Calculated properties

With DFT (r2SCAN), we obtain for SrAu4Zn2 (space group I4/mmm) an Au NQCC (absolute value) of 197 MHz and a highest zero-field quadrupole resonance frequency of the Au nuclei of 98.6 MHz.

With DFT (r2SCAN), we obtain for La5Co (space group C2/m) a main component V_zz of the EFG tensor at Co of -7.20 ×10²¹ V/m², an asymmetry parameter η of the Co EFG tensor of 0.12, a Co NQCC (absolute value) of 73.1 MHz and a highest zero-field quadrupole resonance frequency of the Co nuclei of 15.6 MHz.

Calculations on p-type carriers in swedenborgite NaBe4SbO7 with r2SCAN + SOC yield a peak relaxation-time-normalized power factor at 600 K of 25 ×10¹⁰ W/(m K² s) and a peak relaxation-time-normalized power factor at 900 K of 29 ×10¹⁰ W/(m K² s).

Calculations on Ho3ReO7 (space group C2221) with DFT (r2SCAN) yield a MFA critical temperature neglecting the 4f magnetic moments of 117 K, a Weiss constant θ without 4f-electron moments of -91 K and a highest magnon speed of 18 km s⁻¹.

With r2SCAN with HSE06 band edges, we obtain for the point defect Nb_Zr in tetragonal perovskite SrZrO3 (growth conditions most conducive to defect formation) (remark: The perfect crystal gains by a distortion that a defect or a carrier set off in another calculation, so it is probably unstable at 0 K, and these numbers are for the undistorted form) a formation energy (E_F = E_g/2) of -1.42 eV.

With r2SCAN with hybrid band edges, we obtain for amorphous Ti0.8Al0.2O1.9 on GaAs (remark: a learned potential made the glass; this method failed its lab check) a conduction band offset (CBO, barrier for electrons) of 0.933 eV.

Calculations on TiAgAl (space group Imma) with r2SCAN + SOC yield a Ti orbital magnetic moment (spin quantization axis along a) of -0.016 Bohr magnetons and a m_orb(Ti) for M ∥ b of -0.017 Bohr magnetons.

Calculations on C12H6KN4O2S (space group P21/m) with r2SCAN+rVV10 yield a cell volume per atom of 10.9 Å3/atom.